With r²SCAN, we obtain for the Ge_Bi defect (site 2 of 2) in SrBi2ZrO6 (R3) (on 1 of 8 sublattice sites) a net spin moment of the cell of 1 μB and a largest spin moment on one atom of 0.137 μB. With DFT-LDA, we obtain for the neutral V_Te defect in ordered PbSe0.5Te0.5 (P4/nmm) (32 atoms/cell) a net spin moment of the cell of 0.000 μB and a largest spin moment on one atom of 0.000 μB. Calculations on the Cu_Si defect in eulytite (Bi4Si3O12) (on 1 of 6 sublattice sites) with GGA-PBEsol yield a net spin moment of the cell of 0.999 μB and a largest spin moment on one atom of 0.129 μB. With DFT-LDA, we obtain for Pb substituting for Sc in Sc2C3N6 (R-3c) (1 in 8) a net spin moment of the cell of 1 μB and a largest spin moment on one atom of 0.207 μB. Calculations on the Na_Mo defect (6-fold site) in β′-MoO3 (on 1 of 8 sublattice sites) with WC yield a net spin moment of the cell of 5 μB and a largest spin moment on one atom of 1.381 μB. Calculations on the Ga_Sn defect in CaMn2SnO6 (R3) (on 1 of 4 sublattice sites) with r²SCAN+rVV10 yield a net spin moment of the cell of 31 μB and a largest spin moment on one atom of 3.866 μB. Calculations on the neutral V_Fr defect in Fr2MgS2 (Ibam) (30 atoms/cell) with GGA-PBEsol (remark: doubtful: the moment doesn't fit the electron count, so bands are partly filled on this k-mesh) yield a net spin moment of the cell of 0.524 μB and a largest spin moment on one atom of 0.067 μB. With GGA-PBEsol, we obtain for the neutral V_O defect (site 1 of 2) in La2NiGaO6 (C2/m) (40 atoms/cell) (remark: doubtful) a net spin moment of the cell of 4 μB. With AM05, we obtain for the Cd_Fe defect in La2FeAlO6 (I4/m) (on 1 of 4 sublattice sites) (remark: not the ground state) a net spin moment of the cell of 14 μB and a largest spin moment on one atom of 3.931 μB. With GGA-PBEsol, we obtain for NiBF5 (C2/c) a net spin moment of the cell of 8 μB and a largest spin moment on one atom of 1.692 μB. With SOGGA, we obtain for the Mo_Ta defect in Bi3TaO7 (C2221) (on 1 of 4 sublattice sites) a net spin moment of the cell of 0.999 μB. With rVV10, we obtain for the Rh_Pb defect in PbO (P4/nmm) (on 1 of 16 sublattice sites) a net spin moment of the cell of 1 μB and a largest spin moment on one atom of 0.585 μB. Calculations on the Au_Zr defect in scheelite-type ZrSiO4 (doped with 25% gold) with AM05 yield a net spin moment of the cell of 1 μB and a largest spin moment on one atom of 0.376 μB. With r²SCAN+D3(BJ)-ATM, we obtain for the Ca_Nb defect in B-Nb2O5 (C2/c) (on 1 of 8 sublattice sites) a net spin moment of the cell of 3 μB and a largest spin moment on one atom of 1.022 μB. With MS0, we obtain for the Au_Al defect in Mn2CoAl (F-43m) (doped with 25% gold) (remark: doubtful: the run may have ended in a false, metastable or unconverged electronic or spin state) a net spin moment of the cell of 30 μB and a largest spin moment on one atom of 3.557 μB. Calculations on the neutral Ti_Ba defect (site 1 of 2) in Ba3Ti2MnO9 (P-3m1) (45 atoms/cell) with r²SCAN yield a net spin moment of the cell of 10.99 μB and a largest spin moment on one atom of 2.682 μB.